Calculated properties

Calculations on Ta$_{2}$Ni$_{9}$Al (P4/mmm) with SG4 yield an electronic DOS in a window of about ±0.4 eV centered on the Fermi energy of 0.846 states/eV per atom. Calculations on a (311) slab of VRh$_{3}$ (Pm$\bar{3}$m) (6.8 Å film) with PBEsol yield a surface energy γ of 3.0 J m⁻². Calculations on a neutral Ga-on-In antisite (site 1 of 4) in In2GaPAs2 (P3m1) (48-atom cell) with r2SCAN yield an average outward breathing displacement of the defect's nearest neighbours of -0.132 Å and a maximum change in position of a host atom of 0.169 Å. With PBEsol, we obtain for Ti$_{10}$Sn$_{7}$ (P$\bar{3}$1m) an electronic DOS in a window of about ±0.4 eV centered on the Fermi energy of 0.886 states/eV per atom, a VRH shear modulus G of 58.17 GPa, a VRH-averaged elastic modulus E of 149.6 GPa, an elastic stiffness coefficient c$_{11}$ of 205.7 GPa, an elastic stiffness coefficient c$_{12}$ of 84.06 GPa and an elastic stiffness coefficient c$_{13}$ of 62.19 GPa.